Within OFR2, hexagonal Cu11Al [P-62m] (remark: doubtful) is found to have a DOS near EF (about ±0.4 eV) of 0.283 states/eV per atom. Within rVV10, a sheet of Mn2GeBr6 [C2/m] (1 layer) is found to have an E_f of -0.89 eV atom⁻¹. Within SevenNet-0 (machine-learned potential), the In(Ga)^0 defect (site 1 of 3) in monoclinic ordered In0.4Ga0.6P0.8As0.2 [Cm] (30-atom cell, μi = μi(pure element)) is found to have a defect formation enthalpy ΔHf of 0.36 eV. orthorhombic Na4CuAgCl6 [Cmmm] was studied in r2SCAN meta-GGA, where its electron band mass equals 0.40 m0. tetragonal SrH4N2(110) surface [I41/amd] (d_slab = 7.7 Å) was studied in rSCAN (remark: doubtful: it includes the strain energy of another functional's geometry), where its surface energy σ equals 0.36 J/m^2. The (010) surface of Ca2AgGaN [P21/m] (7.2 Å film) was studied in GGA-PBEsol, where its DOS near EF (about ±0.2 eV) equals 0.330 states/eV per atom. Within HSE06 hybrid DFT, orthorhombic WMoIrAg(010) surface [Pmm2] (d_slab = 15.7 Å) is found to have a DOS near EF (about ±0.2 eV) of 0.617 states/eV per atom. Within HSE06 hybrid DFT, the Re(Sr) defect (17-fold site) in monoclinic distrontium silicate (substituted fraction x = 1/16) is found to have a computed max. energy gap near EF of 2.351 eV, a computed HOMO-LUMO gap of 2.351 eV and a total magnetic moment per cell of 3 μ_B. LiAgHgBr4 [I-4] was studied in r2SCAN meta-GGA, where its electron band mass equals 0.36 m0. Within r2SCAN meta-GGA, the Co(Ga) defect in wurtz-stannite AgCd2GaS4 (substituted fraction x = 1/4) is found to have an energy of substitution of 1.91 eV. Within GGA-PBEsol, tetragonal Zn2GeTe4(101) surface [I-42m] (d_slab = 16.0 Å) is found to have an E_vac − E_CBM of 4.47 eV. Within HSE06 hybrid DFT, tetragonal LaPdNiGe2 [P4/nmm] is found to have a computed VBM–CBM gap of 0.00 eV. Mg substituting for Pt in PtTe [R-3m] (7.14% Mg) was studied in TASK, where its DOS near EF (about ±0.4 eV) equals 0.440 states/eV per atom. Within r²SCAN+SOC, monoclinic Sr2N2Cl(010) surface [C2/c] (d_slab = 4.1 Å) (remark: doubtful: it includes the strain energy of another functional's geometry) is found to have a surface energy σ of 0.75 J/m^2. The Bi(Sn) defect (site 4 of 6) in trigonal AuCuInSn3 [P3m1] (substituted fraction x = 1/18) was studied in r2SCAN meta-GGA, where its DOS near EF (about ±0.4 eV) equals 0.365 states/eV per atom. The In(Cu) defect in orthorhombic SrCuO2 (substituted fraction x = 1/8) was studied in GGA-PBEsol, where its DOS near EF (about ±0.4 eV) equals 0.223 states/eV per atom. The Sn(Al) defect in rhombohedral Ca2MgAl3 [R-3m] (substituted fraction x = 1/24) was studied in r2SCAN meta-GGA, where its energy of substitution equals -0.46 eV. Within r²SCAN+SOC, the Pb(Ga) defect (9-fold site) in hexagonal SrPt6Ga4 [P-6m2] (substituted fraction x = 1/12) is found to have an energy of substitution of 2.51 eV. The Si(C) defect in hexagonal Ti3PtC2 [P63/mmc] (substituted fraction x = 1/16) was studied in HISS, where its DOS near EF (about ±0.4 eV) equals 0.347 states/eV per atom. A freestanding sheet of monoclinic Mo3S2Se3Te [Cm] (2L) was studied in r²SCAN+D3(BJ)-ATM+SOC, where its computed VBM–CBM gap equals 0.67 eV. rhombohedral Li4SrAs2 [R-3m] was studied in PET-OMAD-S+D3(BJ) (machine-learned potential) (remark: without LO-TO splitting), where its highest Γ-point phonon frequency equals 459 cm⁻¹. The Va(Ti)^0 defect in cubic Ti6PdSn [Pm-3] (32-atom cell, μi = μi(pure element)) was studied in GGA-PBEsol, where its defect formation enthalpy ΔHf equals 2.40 eV. Within r2SCAN meta-GGA, the Va(O)^0 defect in cubic Ba2PtInO6 [Fm-3m] (cell size N_atoms = 30) is found to have a DOS near EF (about ±0.4 eV) of 0.500 states/eV per atom. The Ga(Pd)^0 defect (site 2 of 3) in tetragonal Ba2Pd4GaSb3 [P-4m2] (cell size N_atoms = 30) was studied in r2SCAN meta-GGA, where its DOS near EF (about ±0.4 eV) equals 0.461 states/eV per atom. The Ti(Gd) defect in hexagonal gadolinium sesquioxide (substituted fraction x = 1/12) was studied in PET-OMat-S (machine-learned potential), where its energy of substitution equals 1.78 eV. The Zn(Ga) defect in cubic Rh7Ga [Fm-3m] (substituted fraction x = 1/4) was studied in r2SCAN meta-GGA, where its DOS near EF (about ±0.4 eV) equals 0.987 states/eV per atom. Within HSE06 hybrid DFT, trigonal RuIrPd(11-20) surface [P3m1] (d_slab = 6.8 Å) is found to have a DOS near EF (about ±0.2 eV) of 0.718 states/eV per atom. The Sn(In)^0 defect in cubic InNiSn [F-43m] (cell size N_atoms = 24) was studied in WC, where its DOS near EF (about ±0.4 eV) equals 0.390 states/eV per atom. Br substituting for Se in a sheet of Pd2Te2SeS (1 in 4) was studied in optB88-vdW, where its DOS near EF (about ±0.4 eV) equals 0.462 states/eV per atom. Within r2SCAN meta-GGA, monoclinic CaCu3Si2Ge2O12 [C2/m] is found to have an E_f of -1.93 eV atom⁻¹. A neutral Cu-on-Zn antisite in Cu2ZnI4 [P-42m] (28-atom cell, from the pure elements) was studied in GGA-PBEsol, where its defect formation enthalpy ΔHf equals 1.03 eV. Within r2SCAN meta-GGA, a neutral Br vacancy in EuBrI [Pnma] (24-atom cell) is found to have a computed max. energy gap near EF of 0.494 eV and a computed HOMO-LUMO gap of 0.494 eV.